Calculated properties

Ca2LaTaO6 (Pc) | r²SCAN (remark: signs depend on the cell's orientation) | Pockels coefficient (r23): -2.79 pm/V | Pockels coefficient (r42): -2.66 pm/V | Pockels coefficient (r51): 2.64 pm/V | Pockels coefficient (r13): 2.37 pm/V | Pockels coefficient (r11): -1.91 pm/V | Pockels coefficient (r31): 1.81 pm/V
AlPO₄ (C2, monoclinic) | r²SCAN (remark: signs depend on the cell's orientation) | Pockels coefficient (r12): 0.16 pm/V | Pockels coefficient (r32): 0.15 pm/V | Pockels coefficient (r22): -0.12 pm/V | Pockels coefficient (r61): 0.10 pm/V | Pockels coefficient (r43): 0.07 pm/V | Pockels coefficient (r41): -0.06 pm/V
Ag₂CdSiSe₄ (I-42m, tetragonal) | r²SCAN and r²SCAN+rVV10 (remark: signs depend on the cell's orientation) | Pockels coefficient (r63): 2.79 pm/V | Pockels coefficient (r41): 2.42 pm/V
Na₃Ca₃AlP₄ (P6₃mc, hexagonal) | r²SCAN (remark: signs depend on the cell's orientation) | Pockels coefficient (r33): -2.41 pm/V | Pockels coefficient (r13): 2.21 pm/V | Pockels coefficient (r51): 1.95 pm/V
NbSeO₅ (P1, triclinic) | r²SCAN and r²SCAN+rVV10 (remark: signs depend on the cell's orientation) | Pockels coefficient (r21): 3.79 pm/V | Pockels coefficient (r63): 3.25 pm/V | Pockels coefficient (r61): 3.16 pm/V | Pockels coefficient (r42): 3.01 pm/V | Pockels coefficient (r41): 2.67 pm/V | Pockels coefficient (r62): 2.51 pm/V
Zn₃TeSe₂ (Cc, monoclinic) | r²SCAN and r²SCAN+rVV10 (remark: signs depend on the cell's orientation) | Pockels coefficient (r33): 3.13 pm/V | Pockels coefficient (r21): 2.19 pm/V | Pockels coefficient (r62): 2.19 pm/V | Pockels coefficient (r11): -2.17 pm/V | Pockels coefficient (r42): -1.56 pm/V | Pockels coefficient (r23): -1.54 pm/V
ordered FeAs₀.₅P₁.₅ (Pm, monoclinic) | r²SCAN (remark: signs depend on the cell's orientation) | Pockels coefficient (r51): -0.34 pm/V | Pockels coefficient (r53): -0.31 pm/V | Pockels coefficient (r23): -0.22 pm/V | Pockels coefficient (r42): -0.01 pm/V
CaNb₂F₁₂ (C2, monoclinic) | r²SCAN and r²SCAN+rVV10 (remark: signs depend on the cell's orientation) | Pockels coefficient (r43): 0.06 pm/V | Pockels coefficient (r63): -0.03 pm/V
CaSb₂S₄ (C2, monoclinic) | r²SCAN and r²SCAN+rVV10 (remark: signs depend on the cell's orientation) | Pockels coefficient (r43): 0.36 pm/V | Pockels coefficient (r52): 0.34 pm/V
Na₆PbO₅ (I4mm, tetragonal) | r²SCAN (remark: signs depend on the cell's orientation) | Pockels coefficient (r33): -3.79 pm/V | Pockels coefficient (r13): -0.25 pm/V | Pockels coefficient (r51): -0.16 pm/V
SnSb₂Se₅ (P1, triclinic) | r²SCAN and r²SCAN+rVV10 (remark: signs depend on the cell's orientation) | Pockels coefficient (r23): 9.01 pm/V | Pockels coefficient (r33): 7.84 pm/V | Pockels coefficient (r42): 5.76 pm/V | Pockels coefficient (r11): -2.68 pm/V | Pockels coefficient (r21): 2.66 pm/V | Pockels coefficient (r43): 2.58 pm/V
Ba₅(BO₃)₃Cl (C222₁, orthorhombic) | r²SCAN (remark: signs depend on the cell's orientation) | Pockels coefficient (r63): -0.14 pm/V | Pockels coefficient (r52): 0.05 pm/V | Pockels coefficient (r41): -0.03 pm/V
SrCa(O2)2 (C2) | r²SCAN (remark: signs depend on the cell's orientation) | Pockels coefficient (r32): 0.55 pm/V | Pockels coefficient (r43): 0.52 pm/V | Pockels coefficient (r63): -0.49 pm/V | Pockels coefficient (r52): -0.39 pm/V | Pockels coefficient (r22): -0.23 pm/V | Pockels coefficient (r41): -0.21 pm/V
alpha-Pb3V2O8 (C2) | r²SCAN (remark: signs depend on the cell's orientation) | Pockels coefficient (r61): -5.38 pm/V | Pockels coefficient (r12): -4.62 pm/V | Pockels coefficient (r22): 3.36 pm/V | Pockels coefficient (r41): 3.23 pm/V | Pockels coefficient (r52): 2.30 pm/V | Pockels coefficient (r43): -2.18 pm/V
Ag2GaAlTe4 (I-4) | r²SCAN and r²SCAN+rVV10 (remark: signs depend on the cell's orientation) | Pockels coefficient (r41): -5.80 pm/V | Pockels coefficient (r63): -5.42 pm/V | Pockels coefficient (r13): 0.56 pm/V | Pockels coefficient (r51): 0.51 pm/V
Bi₂MgHfO₆ (R3, rhombohedral) | r²SCAN (remark: signs depend on the cell's orientation) | Pockels coefficient (r33): 10.9 pm/V | Pockels coefficient (r13): 10.6 pm/V | Pockels coefficient (r51): 10.5 pm/V | Pockels coefficient (r22): 6.38 pm/V | Pockels coefficient (r11): 3.70 pm/V | Pockels coefficient (r41): 3.09 pm/V
SrMg3SnN4 (Cm) | r²SCAN (remark: signs depend on the cell's orientation) | Pockels coefficient (r31): 6.27 pm/V | Pockels coefficient (r53): 3.70 pm/V | Pockels coefficient (r11): 2.94 pm/V | Pockels coefficient (r62): -2.64 pm/V | Pockels coefficient (r33): -1.74 pm/V | Pockels coefficient (r21): 1.16 pm/V
BaSc₂O(BO₃)₂ (R32, rhombohedral) | r²SCAN (remark: signs depend on the cell's orientation) | Pockels coefficient (r11): -2.73 pm/V | Pockels coefficient (r41): -0.03 pm/V
Tl₄GeS₄ (Cc, monoclinic) | r²SCAN and r²SCAN+rVV10 (remark: signs depend on the cell's orientation) | Pockels coefficient (r11): -11.7 pm/V | Pockels coefficient (r42): -3.52 pm/V | Pockels coefficient (r31): -3.18 pm/V | Pockels coefficient (r51): -2.73 pm/V | Pockels coefficient (r33): 2.41 pm/V | Pockels coefficient (r13): -2.17 pm/V
LiSi₂N₃ (Cmc2₁, orthorhombic) | r²SCAN (remark: signs depend on the cell's orientation) | Pockels coefficient (r33): -0.74 pm/V | Pockels coefficient (r42): 0.15 pm/V | Pockels coefficient (r23): 0.15 pm/V | Pockels coefficient (r51): -0.02 pm/V | Pockels coefficient (r13): -0.02 pm/V
ZrAsO₄ (Cm, monoclinic) | r²SCAN (remark: signs depend on the cell's orientation) | Pockels coefficient (r33): -3.48 pm/V | Pockels coefficient (r11): 1.76 pm/V | Pockels coefficient (r31): -1.63 pm/V | Pockels coefficient (r53): -1.48 pm/V | Pockels coefficient (r13): -1.32 pm/V | Pockels coefficient (r62): -0.96 pm/V
LaYO₃ (C2, monoclinic) | r²SCAN (remark: signs depend on the cell's orientation) | Pockels coefficient (r32): -0.49 pm/V | Pockels coefficient (r22): -0.36 pm/V | Pockels coefficient (r61): 0.31 pm/V | Pockels coefficient (r12): 0.25 pm/V | Pockels coefficient (r43): -0.15 pm/V | Pockels coefficient (r41): 0.12 pm/V
BaCa(BO₃)F (Cm, monoclinic) | r²SCAN (remark: signs depend on the cell's orientation) | Pockels coefficient (r23): 2.60 pm/V | Pockels coefficient (r13): -1.39 pm/V | Pockels coefficient (r51): -1.21 pm/V | Pockels coefficient (r33): 0.65 pm/V | Pockels coefficient (r31): 0.58 pm/V | Pockels coefficient (r62): 0.57 pm/V
ZrWMoO8 (P3m1) | r²SCAN and r²SCAN+rVV10 (remark: signs depend on the cell's orientation) | Pockels coefficient (r22): 0.69 pm/V | Pockels coefficient (r51): 0.66 pm/V | Pockels coefficient (r13): 0.23 pm/V | Pockels coefficient (r33): -0.22 pm/V